{"formula": "Ag7CuZn16B8O32", "sg": "I-42m", "xc": "r2SCANh", "calculated bandgap [eV]": 0.97}
{"formula": "yttrium borate", "sg": "Cmcm", "case": "native O interstitial (O_i)", "xc": "r²SCAN", "single-atom oxygen binding energy in the host [eV]": -1.17, "effective volume of one added oxygen atom [Å3]": 7.7, "O-induced change in net cell magnetic moment (one atom added) [Bohr magnetons]": 0.00}
{"formula": "vanadium dioxide(B)", "xc": "r2SCAN+U", "enthalpy of formation [eV atom⁻¹]": -2.46, "measured": "VO2 (monoclinic, P21/c): formation enthalpy = -713.8 kJ/mol, or -2.466 eV/atom (298 K)"}
{"formula": "YGaGe", "sg": "P63/mmc", "xc": "r²SCAN", "enthalpy of formation [eV atom⁻¹]": -0.69}
{"formula": "HfPd5Ge", "sg": "P4/mmm", "xc": "r²SCAN", "elastic shear modulus [GPa]": 68, "Young's modulus of elasticity [GPa]": 180}
{"formula": "L21 Ru2NbGa", "xc": "r²SCAN", "crystallographic density D_x [g/cm^3]": 10.38, "energy above the lowest-energy combination of other phases [meV per atom]": -202, "cohesive energy [eV atom⁻¹]": 6.05, "N(E_F) [per eV per atom]": 0.04}
{"formula": "barium azide", "sg": "P21/m", "xc": "r²SCAN", "volume [A^3/atom]": 16.2}
{"formula": "Bi7GaSi8O28", "sg": "C2", "xc": "r2SCANh", "enthalpy of formation [eV atom⁻¹]": -2.27}
{"formula": "TbMn2Ge2", "sg": "I4/mmm", "case": "(103) surface", "xc": "r²SCAN", "surface energy γ [J m⁻²]": 1.04}
{"formula": "Hg4Te3S", "sg": "I-42m", "case": "(102) surface", "xc": "r²SCAN", "surface energy γ [J m⁻²]": 0.16}
{"formula": "MoB-type tungsten monoboride", "case": "(105) surface", "xc": "PBEsol", "work function φ [eV]": 5.05}
{"formula": "Ba4Hf3O10", "sg": "I4/mmm", "xc": "r²SCAN", "volume [A^3/atom]": 15.5}
{"formula": "Hf5N2", "sg": "C2/c", "xc": "r2SCAN+rVV10", "volume [A^3/atom]": 16.3}
{"formula": "Ti6Ge5", "sg": "Ibam", "xc": "LDA", "elastic shear modulus [GPa]": 98, "Young's modulus of elasticity [GPa]": 242}
{"formula": "alpha-Ga4GeO8", "sg": "C2/m", "xc": "r²SCAN", "enthalpy of formation [eV atom⁻¹]": -2.02}
{"formula": "Ag2MgSiSe4", "sg": "I-42m", "case": "neutral Se vacancy", "xc": "r²SCAN", "total magnetic moment change ΔM upon vacancy formation [Bohr magnetons]": 0.00}
{"formula": "La3CuN3", "sg": "P4/mmm", "case": "(210) surface", "xc": "r²SCAN", "work function φ [eV]": 2.18}
{"formula": "NdCrO3", "sg": "Pnma", "xc": "HSE06, on the structure from r2SCAN, of the electrons alone, at long wavelengths", "optical anisotropy Δn": 0.025, "index of refraction (n)": 2.190}
{"formula": "In12V3WO28", "sg": "Imm2", "xc": "HSE06", "calculated bandgap [eV]": 1.23}
{"formula": "Cu3Sn3S8", "sg": "R-3m", "case": "(0001) surface", "xc": "r²SCAN", "energy of hydrogen adsorption with the regularized-restored SCAN (r²SCAN) functional [eV]": -0.29, "energy of chlorine adsorption with the regularized-restored SCAN (r²SCAN) functional [eV]": -0.13, "r2SCAN adsorption energy of H relative to that of Cl [eV]": -0.16}
{"formula": "TiP-type HfAs", "case": "(10-10) surface", "xc": "RPBE", "DFT-RPBE adsorption energy E_ad of molecularly adsorbed NH3 [eV]": -0.92}
{"formula": "HfZr5N3", "sg": "Cmmm", "case": "(131) surface", "xc": "r²SCAN", "work function φ [eV]": 3.08}
{"formula": "In2Ga4O9", "sg": "P-3c1", "xc": "r2SCAN+rVV10", "elastic shear modulus [GPa]": 86, "Young's modulus of elasticity [GPa]": 227}
{"formula": "Cs2SiSe4", "sg": "C2/m", "case": "(11-1) surface", "xc": "the study of adsorption in HSE06+D4 (starting from r2SCAN's structures)", "adsorption energy of hydrogen from HSE06 with the D4 dispersion correction [eV]": 0.80}
{"formula": "ZrNBr", "sg": "Pmmn", "xc": "evGW0 from r2SCAN", "lowest direct quasiparticle bandgap at the evGW₀ level [eV]": 3.33}
{"formula": "Sc3Ga5O12", "sg": "Cm", "case": "(40-1) surface", "xc": "r²SCAN", "surface energy γ [J m⁻²]": 0.89}
{"formula": "MnSiO3", "sg": "P21/c", "xc": "r2SCAN+U", "elastic shear modulus [GPa]": 48, "Young's modulus of elasticity [GPa]": 121}
{"formula": "HoMoO4Cl", "sg": "C2/m", "xc": "r2SCAN+rVV10", "crystallographic density D_x [g/cm^3]": 5.10, "energy above the lowest-energy combination of other phases [meV per atom]": -44}
{"formula": "cadmium silicon phosphide chalcopyrite", "xc": "r²SCAN", "bulk modulus B_0 [GPa]": 84, "measured": "bulk modulus = 97 GPa (chalcopyrite)"}
{"formula": "Hg8Zn3MoTe12", "sg": "P1", "xc": "r2SCAN+rVV10", "enthalpy of formation [eV atom⁻¹]": -0.16}
{"formula": "Mn4FeGe", "sg": "Cmmm", "case": "(131) surface", "xc": "r²SCAN", "surface energy γ [J m⁻²]": 1.65}
{"formula": "V3Si2O8", "sg": "P21/c", "xc": "r²SCAN", "elastic shear modulus [GPa]": 69, "Young's modulus of elasticity [GPa]": 177}